DFT (r2SCAN) gives the C54 TiSi2(001) / 4 atomic planes of W2N (fcc metal with ordered N in half of its octahedral holes)(001) / C54 TiSi2(001) junction (listed from the bottom up, matched at 7:8:7 surface cells, strained by up to 2.5%, each crystal's close-packed rows turned from the last one's by 14° then 14°, with a the shortest axis and c the longest) (remark: an idealized interface; a layer is distorted or partly rebuilt) a sum of net atomic Bader charges in the bottom TiSi2 per unit area of 1.2 e/nm², a net Bader charge of the W2N normalised by interface area of -2.3 e/nm² and a net Bader charge per area of the upper TiSi2 of 1.2 e/nm². DFT (r2SCAN) gives the C54 TiSi2(001) / 7 atomic planes of Ti-terminated rock-salt TiN(111) / C54 TiSi2(001) junction (listed from the bottom up, matched at 3:7:3 surface cells, strained by up to 3%, each crystal's close-packed rows turned from the last one's by 18° then 18°, with a the shortest axis and c the longest) (remark: an idealized interface) a sum of net atomic Bader charges in the bottom TiSi2 per unit area of -4.8 e/nm², a net Bader charge of the TiN normalised by interface area of 9.7 e/nm² and a net Bader charge per area of the upper TiSi2 of -4.8 e/nm².